4-atom Ni cluster on θ-TaN(0001) with a full layer of NH in the sites of the next N, lowest-energy structure lying parallel to the surface | PBEsol (remark: the flat form may be barely stable, or a saddle; an idealized termination) | minimum intra-cluster Ni-Ni bond length 2.41 Å | shortest bond length to surface N 1.80 Å | Σq_Bader over the cluster atoms 1.39 e | total Hirshfeld spin moment of the cluster 0.3 μB | cluster adhesion energy referenced to the unrelaxed gas-phase cluster in its supported shape (positive means bound) 7.34 eV
Ni4 cluster adsorbed on clean RuO₂(110), lowest-energy structure lying parallel to the surface | PBEsol (remark: the program warned about an electronic state; the slab's magnetism may be an artefact) | minimum intra-cluster Ni-Ni bond length 2.24 Å | shortest bond length to surface O 1.86 Å | Σq_Bader over the cluster atoms 1.40 e | total Hirshfeld spin moment of the cluster 2.4 μB | cluster adhesion energy referenced to the unrelaxed gas-phase cluster in its supported shape (positive means bound) 8.75 eV